Q: What does HSE06 give for SO3 [P2_1/c, monoclinic]?
A: The theoretical least direct gap is 7.59 eV.

Q: What does r²SCANh give for HfTiO4 [P2/c]?
A: The theoretical least direct gap is 4.67 eV, the density is 7.32 g/cm³ and the energy above competing phases is 19 meV/atom.
In experiments on HfTiO4 (Pbcn), the density is 7.21 g/cm³.

Q: What does HSE06 give for HfSeS [P3m1]?
A: The theoretical least direct gap is 2.45 eV.

Task: estimate the HSE06 result for monoclinic SrC2.
Answer: theoretical least direct gap 3.82 eV, density 3.21 g/cm³ and energy above competing phases 16 meV/atom
Experiment gives SrC2 (tetragonal, I4/mmm) a density of 3.2 g/cm³.

Task: estimate the HSE06 result for Ag2PbSiS4 [I-42m, tetragonal].
Answer: theoretical least direct gap 1.84 eV

Task: estimate the HSE06 result for Pb2GaCl7 [Pmn21].
Answer: theoretical least direct gap 4.90 eV

Task: estimate the r²SCAN+U result for Mn2(CO3)(SeO3) [R3, rhombohedral].
Answer: theoretical least direct gap 4.02 eV

Q: What does HSE06 give for half-Heusler LiMgSb?
A: The theoretical least direct gap is 2.49 eV and the density is 3.50 g/cm³.

Task: estimate the r2SCAN result for Li3MgCd2P3 [C2/m, monoclinic].
Answer: theoretical least direct gap 1.44 eV

Task: estimate the HSE06 result for PbCdO2 [P3_121, trigonal].
Answer: theoretical least direct gap 2.44 eV

Task: estimate the HSE06 result for GaTaO4 [Pc, monoclinic].
Answer: theoretical least direct gap 4.94 eV

Task: estimate the HSE06 result for Cs2ThF6 [Imm2, orthorhombic].
Answer: theoretical least direct gap 7.54 eV and density 4.61 g/cm³